Computed values

Hf3Se in Cmcm, (110) facet, 10.1 Å thick film; r²SCAN; nearest-neighbor distance averaged over all atoms: 2.729 angstrom; distance between the top and bottom atomic planes of the slab: 8.989 angstrom; shortest nearest-neighbor distance: 2.686 angstrom
Tl3SeF in P21/m, (010) facet, 8.4 Å thick film; r²SCAN; nearest-neighbor distance averaged over all atoms: 2.661 angstrom; distance between the top and bottom atomic planes of the slab: 7.596 angstrom; shortest nearest-neighbor distance: 2.427 angstrom
CuS2 in R-3m, (10-10) facet, 8.4 Å thick film; r²SCAN; nearest-neighbor distance averaged over all atoms: 2.121 angstrom; distance between the top and bottom atomic planes of the slab: 9.340 angstrom; shortest nearest-neighbor distance: 1.979 angstrom
SrMnIrP2 in I-4m2, (100) surface, 3.9 Å film; GGA-PBEsol; nearest-neighbor distance averaged over all atoms: 2.418 angstrom; distance between the top and bottom atomic planes of the slab: 5.083 angstrom; shortest nearest-neighbor distance: 2.226 angstrom
L12 Fe3Ni in Pm-3m, (111) facet, 6.0 Å thick film; GGA-PBEsol; nearest-neighbor distance averaged over all atoms: 2.467 angstrom; distance between the top and bottom atomic planes of the slab: 4.183 angstrom; shortest nearest-neighbor distance: 2.458 angstrom
Zr3Ti2Ag in P4/mmm, (110) surface, 10.8 Å film; r²SCAN; nearest-neighbor distance averaged over all atoms: 2.904 angstrom; distance between the top and bottom atomic planes of the slab: 8.817 angstrom; shortest nearest-neighbor distance: 2.816 angstrom
La4Te3S in R-3m, (11-20) surface, 4.4 Å film; r²SCAN; nearest-neighbor distance averaged over all atoms: 2.990 angstrom; distance between the top and bottom atomic planes of the slab: 3.212 angstrom; shortest nearest-neighbor distance: 2.771 angstrom
Ti7Ni3 in P63mc, (10-10) facet, 13.5 Å thick film; r²SCAN; nearest-neighbor distance averaged over all atoms: 2.414 angstrom; distance between the top and bottom atomic planes of the slab: 12.65 angstrom; shortest nearest-neighbor distance: 2.313 angstrom
ordered Ga0.5Al0.5Bi in R3m, (11-20) facet, 6.7 Å thick film; r²SCAN; nearest-neighbor distance averaged over all atoms: 2.749 angstrom; distance between the top and bottom atomic planes of the slab: 5.054 angstrom; shortest nearest-neighbor distance: 2.740 angstrom
Rh2Sn in Pnma, (001) surface, 4.0 Å film; r²SCAN; nearest-neighbor distance averaged over all atoms: 2.643 angstrom; distance between the top and bottom atomic planes of the slab: 2.817 angstrom; shortest nearest-neighbor distance: 2.578 angstrom
Ba3RhC3N3 in P63/m, (0001) facet, 5.7 Å thick film; r²SCAN; nearest-neighbor distance averaged over all atoms: 1.768 angstrom; distance between the top and bottom atomic planes of the slab: 2.879 angstrom; shortest nearest-neighbor distance: 1.229 angstrom
Fe3Sn in Pm-3m, (111) facet, 6.5 Å thick film; GGA-PBEsol; nearest-neighbor distance averaged over all atoms: 2.496 angstrom; distance between the top and bottom atomic planes of the slab: 4.968 angstrom; shortest nearest-neighbor distance: 2.403 angstrom